NiFe4 (I4/m, #87) by EAM (force field) -> volume 12 Å³/atom
NiPt2Si (Fmmm, #69) by r2SCAN -> formation energy -0.5 eV/atom
MoPt2-type Ni2V by r2SCAN -> longest distance from Ni to its first shell of neighbours 2.535 Å
AlZn3ScO6 (R3m, #160), -2.25% equibiaxial strain in (11-20), other strain components zero by r2SCAN -> energy relative to the unstrained cell 15.28 meV/atom, mean in-plane stress, positive in tension -9.806 GPa
AgTiHf (P4/mmm, #123) by RPA@r2SCAN -> formation energy -0.1 eV/atom
polar orthorhombic hafnium oxide (Pca2_1, #29) by HSE06+BSE -> binding energy of the lowest direct exciton 0.596 eV, energy of the lowest bright exciton 5.753 eV, refractive index at 589 nm with excitons 2.245 [measured: HfO2 (phase not stated): refractive index 1.95 (infrared)]
Mg6TiO8 (Fm-3m) by r2SCAN -> volume 10 Å³/atom
Ba4O3 (R-3m, #166), at 1 GPa by optB88-vdW -> density of states within about 0.2 eV of the Fermi level 0.356 states/eV per atom
Cr2La2C3 (C2/m, #12) by optPBE-vdW -> density of states within about 0.2 eV of the Fermi level 0.670 states/eV per atom
Ba2Al2O5 (P4/mmm), at 20 GPa by rigid-ion Morse (force field) -> shear modulus (Hill average) 47.80 GPa, Young's modulus (Hill average) 133.4 GPa, elastic constant C11 261.3 GPa, elastic constant C12 260.4 GPa, elastic constant C13 145.0 GPa, elastic constant C33 307.1 GPa
silicon tetrabromide (SiBr4) (I-43m, #217) by LDA -> hole mass (harmonic mean over directions) 1.997 m_e
ZnIr3V2 (P4/mmm, #123) by PET-OMat-S (machine-learned potential) -> elastic constant C44 111.2 GPa, highest zone-centre vibration of the computed cell 283.2 cm⁻¹, Poisson's ratio (Hill average) 0.307, longitudinal speed of sound in a polycrystal 4.933 km/s, transverse speed of sound in a polycrystal 2.602 km/s, elastic Debye temperature 358.9 K
Ru2SrS6 (P-31m, #162) by vdW-DF-cx -> volume 19 Å³/atom
1T-vanadium ditelluride (P-3m1, #164), ferromagnetically ordered by LDA (VWN) -> density of states within about 0.4 eV of the Fermi level 0.847 states/eV per atom, spin polarisation near the Fermi level 2.12 %, largest spin moment on one atom 0.131 μB
WNiAs2 (P6_3/mmc, #194) by mBEEF -> density of states within about 0.2 eV of the Fermi level 0.292 states/eV per atom
Sn3P4 (P-43m, #215), +1.6% equibiaxial strain in (111), other strain components zero by mBJ -> onset of strong absorption (10 per μm) 1.845 eV, reflectance at 589 nm 38.55 %, refractive index at 589 nm 4.078, extinction coefficient at 589 nm 0.871, refractive index at 193 nm 1.207, extinction coefficient at 193 nm 2.488